Computed values

## triclinic Ba2Cu2GaF12 (space group P-1, No. 2)
DFT-r2SCAN results
nearest-neighbour bond length d(Cu–F): 1.85 Å
nearest-neighbour bond length d(Ga–F): 1.85 Å
nearest-neighbour bond length d(Ba–F): 2.69 Å

## hexagonal Cs2S2O6 (space group P63mc, No. 186)
DFT-r2SCAN results
remark: signs depend on the cell's orientation
electronic term of the EO tensor element r13: -0.15 pm/V
electronic term of the EO tensor element r51: -0.14 pm/V
electronic term of the EO tensor element r33: -0.02 pm/V